| Compound | Case | Functional | Remark | Result |
|---|---|---|---|---|
| gaseous [(LiH)2]⁻ | doublet, rearranged, anion of: lithium hydride dimer | ωB97X-D3(BJ) | the ion is at best metastable | algebraically smallest Hirshfeld charge of an individual lithium atom -0.29 e; most positive stockholder (Hirshfeld) charge of any Li atom 0.13 e; algebraically smallest Hirshfeld charge of an individual hydrogen atom -0.45 e; most positive stockholder (Hirshfeld) charge of any H atom -0.38 e; lowest integrated spin density on a single Li atom (Hirshfeld partitioning) 0.03; maximum Hirshfeld net spin (α − β) at any one lithium centre 0.95 |
| gaseous [(LiI)2]⁻ | doublet, rearranged, anion of: lithium iodide dimer | ωB97X-D3(BJ) | - | algebraically smallest Hirshfeld charge of an individual lithium atom -0.26 e; most positive stockholder (Hirshfeld) charge of any Li atom 0.23 e; algebraically smallest Hirshfeld charge of an individual iodine atom -0.58 e; most positive stockholder (Hirshfeld) charge of any I atom -0.40 e; lowest integrated spin density on a single Li atom (Hirshfeld partitioning) 0.03; maximum Hirshfeld net spin (α − β) at any one lithium centre 0.93 |